First-principles data

We ran ωB97X-D3(BJ) on the initial complex formed between AlCl3 and CH3CH2OH in the gas phase before protolytic cleavage to Al(CH3CH2O)Cl2 and HCl (calculated as a singlet) and found that its d(H–Cl) for the bond formed by the reaction is 2.74 angstrom and its Mayer bond order of the new H–Cl bond made by the reaction is 0.00. We ran ωB97X-D3(BJ) on the PtClF(CO)2 + HF → PtF2(CO)2 + HCl TS (protolysis, gas phase) (reaction path with 2S+1 = 1) and found that its bond-forming H···Cl distance is 1.59 angstrom and its Mayer bond order of the incipient H···Cl bond is 0.46. We ran ωB97X-D3(BJ) on the SnCl4···HN(CH3)2 reactant complex on the gas-phase protonolysis pathway to Sn(N(CH3)2)Cl3 + HCl (calculated as a singlet) and found that its d(H–Cl) for the bond formed by the reaction is 3.00 angstrom and its Mayer bond order of the new H–Cl bond made by the reaction is 0.00. When the reactant complex of the gas-phase protolysis VOCl3 + N2H4 → VO(NH2NH)Cl2 + HCl (singlet) is calculated with ωB97X-D3(BJ), the d(H–Cl) for the bond formed by the reaction is 2.52 angstrom and the Mayer bond order of the new H–Cl bond made by the reaction is 0.04. When the reactant complex of the gas-phase protolysis SnCl4 + CH3CH(CH3)OH → Sn(CH3CH(CH3)O)Cl3 + HCl (singlet) is calculated with ωB97X-D3(BJ), the d(H–Cl) for the bond formed by the reaction is 2.68 angstrom and the Mayer bond order of the new H–Cl bond made by the reaction is 0.02. When the reactant complex of the gas-phase protolysis Zr(CH3O)2Cl2 + CH3OH → Zr(CH3O)3Cl + HCl (singlet) is calculated with ωB97X-D3(BJ), the d(H–Cl) for the bond formed by the reaction is 2.65 angstrom and the Mayer bond order of the new H–Cl bond made by the reaction is 0.02. We ran ωB97X-D3(BJ) on the initial complex formed between TiCl4 and CH3CH2OH in the gas phase before protolytic cleavage to Ti(CH3CH2O)Cl3 and HCl (calculated as a singlet) and found that its d(H–Cl) for the bond formed by the reaction is 2.58 angstrom and its Mayer bond order of the new H–Cl bond made by the reaction is 0.02. We ran ωB97X-D3(BJ) on the initial complex formed between NbCl4F and HF in the gas phase before protolytic cleavage to NbCl3F2 and HCl (calculated as a singlet) and found that its d(H–Cl) for the bond formed by the reaction is 2.40 angstrom and its Mayer bond order of the new H–Cl bond made by the reaction is 0.04. We ran ωB97X-D3(BJ) on the Mo(OH)3Cl2 + H2O → Mo(OH)4Cl + HCl TS (protolysis, gas phase) (along the doublet reaction coordinate) and found that its bond-forming H···Cl distance is 1.42 angstrom and its Mayer bond order of the incipient H···Cl bond is 0.68. When the initial complex formed between RuCl2(CO)3 and HCOOH in the gas phase before protolytic cleavage to Ru(HCOO)Cl(CO)3 and HCl (calculated as a singlet) is calculated with ωB97X-D3(BJ), the d(H–Cl) for the bond formed by the reaction is 2.00 angstrom and the Mayer bond order of the new H–Cl bond made by the reaction is 0.17. We ran ωB97X-D3(BJ) on the GeCl4 + HN(CH3)2 → GeCl3N(CH3)2 + HCl TS (protolysis, gas phase) (reaction path with 2S+1 = 1) and found that its bond-forming H···Cl distance is 1.69 angstrom and its Mayer bond order of the incipient H···Cl bond is 0.49. When the transition state of the gas-phase protolysis NiCl2 + HN(CH3)2 → Ni(N(CH3)2)Cl + HCl (triplet path) is calculated with ωB97X-D3(BJ), the bond-forming H···Cl distance is 1.36 angstrom and the Mayer bond order of the incipient H···Cl bond is 0.79.